| formula | system | method | remark | reaction energy [eV] |
|---|---|---|---|---|
| vacant O site near the interface of the HfO₂/SiO₂ stack on the (001) face of Si | 2.6 Å into the amorphous SiO2 from interface 1, the upper (001) face of Si against SiO2, total charge 0, reaction: among the atoms of Si-Si + HF, a step that breaks F-H and forms Hf-O, O-Hf, Si-H and Si-F | RPBE | one path at one site in one model; the reactants have a lower arrangement; not checked against measurements | -3.52 |